DFT results

Task: estimate the GGA-PBEsol result for ordered Ta0.5Nb0.5C [P-6m2, no. 187].
Answer: length of lattice vector a 3.025 Å, c lattice constant 5.710 Å, mass density 10.93 g cm⁻³, mean nearest-neighbour (NN) spacing 2.255 Å and shortest interatomic distance 2.254 Å

Q: What does PBE+D3 give for a Hg-for-Al substitution (Hg_Al) in indium aluminum arsenide (In2AlAs3) [I-4m2, no. 119] (site fraction 1/5) (remark: doubtful: it includes the strain energy of another functional's geometry)?
A: The substitution energy is 1.45 eV.

Task: estimate the RPBE result for an ordered Sn0.25Ge0.75(11-20) slab [R3m, no. 160] (H-terminated 8.5 Å slab).
Answer: ionization potential (IP) 4.45 eV

Q: What does DFT-LDA give for In3Ga3Te5Se [Pm] (remark: doubtful: it includes the strain energy of another functional's geometry)?
A: The formation energy is -0.26 eV per atom.

Task: estimate the GGA-PBEsol result for Ge.
Answer: N(E) within ~0.4 eV of EF 0.041 states/eV per atom

Q: What does r²SCAN give for Al substituting for Cd in CdZnS2 [P-4m2] (1 in 8)?
A: The substitution energy is 0.35 eV.

Task: estimate the GGA-PBE result for C [Fd-3m, no. 227].
Answer: calculated minimum direct energy gap 5.655 eV
Experiment gives C (Fd-3m) a smallest direct gap of 7.3 eV (diamond).

Task: estimate the GGA-PBE result for InGaSSe [R3m, no. 160] (remark: doubtful: it includes the strain energy of another functional's geometry).
Answer: formation energy -0.55 eV per atom